Simulation summary

[DFT-r2SCAN] InP, (N_P–H_i) defect complex, charge +1, atom: In with 1 N at 2.25 Å and 3 P at 2.54 to 2.58 Å, 2.3 Å from the defect: Bader charge of In (ground state) = 0.97 e, change in the Bader charge of In (from the perfect crystal) = 0.15 e
[DFT-r2SCAN] CuAu-type GaInAs2, (Be_Ga–V_As) defect complex, In and Ga in alternate (001) planes (the real alloy is mostly random), charge 0, atom: In with 3 As at 2.68 to 2.75 Å and 1 In at 3.02 Å, 2.1 Å from the defect (remark: the vacancy's electrons may be shared out unevenly): Bader charge of In (ground state) = 0.50 e, change in the Bader charge of In (from the perfect crystal) = -0.21 e
[DFT-r2SCAN] hexagonal WC (P-6m2, #187), indium diffusing by the vacancy mechanism, substitutional on the C site, paired with V_C: Bader charge of In (in the lowest state) = -0.18 e, magnetic moment of In (in the lowest state) = 0 μB, relaxation volume (in the lowest state) = 17.2 Å³, shortest In-W distance (in the lowest state) = 2.40 Å, shortest In-C distance (in the lowest state) = 2.83 Å
[DFT-r2SCAN] CoSi2 (Fm-3m), In on Si's site: Bader charge of In = 0.57 e, magnetic moment of In = 0 μB, shortest In-Co distance = 2.45 Å, shortest In-Si distance = 2.73 Å